compound & space group & method & result \\
\hline
K$_{2}$Zn(SO$_{4}$)$_{2}$·6H$_{2}$O Tutton salt & - & r²SCAN & main component V$_{zz}$ of the EFG tensor at K 0.67 ×10²¹ V/m²; asymmetry parameter of the electric field gradient at K 0.70; abs(C$_{Q}$) for K 0.984 MHz; highest pure quadrupole resonance frequency of potassium 0.531 MHz; main component V$_{zz}$ of the EFG tensor at Zn -4.05 ×10²¹ V/m²; asymmetry parameter of the electric field gradient at Zn 0.26 \\
Ni3Co3S8 & R-3m & r²SCAN & lightness (L*) 77; colour parameter a* -2; CIE 1976 b* coordinate 2; CIELAB chroma C* 3 \\
KH$_{2}$PO$_{2}$ & C2/c, no. 15 & r²SCAN shifted to the HSE06 gap & n at 589 nm along the indicatrix axis 55° from the crystallographic c axis 1.53; refractive index at 589 nm for light polarized along b 1.56; index of refraction at 589 nm along a principal axis tilted 28° from a 1.58 \\
Au$_{2}$SiTe$_{3}$ & Imm2, no. 44 & r²SCAN+rVV10 & elastic constant C$_{11}$ 91.1 GPa; elastic constant C$_{12}$ 40.8 GPa; elastic constant C$_{13}$ 58.4 GPa; elastic constant C$_{22}$ 88.5 GPa; elastic constant C$_{23}$ 48.7 GPa; elastic constant C$_{33}$ 69.0 GPa \\
Al$_{5}$Sc & Cmmm, no. 65 & r²SCAN & R at λ = 450 nm 71 %; R at λ = 550 nm 71 %; R at λ = 633 nm 72 %; R at λ = 650 nm 72 % \\
ZrHf$_{2}$Sc$_{4}$ & Immm, no. 71 & r²SCAN & DOS(E$_{F}$) 0.82 per eV per atom \\
CuNi$_{4}$N & C2/c, no. 15 & r²SCAN & ΔE$_{f}$ 0.0 eV per atom \\
Sc2MgIr2 & Immm & r²SCAN & DOS at the Fermi level (SOC included) 0.48 per eV per atom; cohesive energy per atom with spin-orbit coupling (SOC) 5.30 eV per atom \\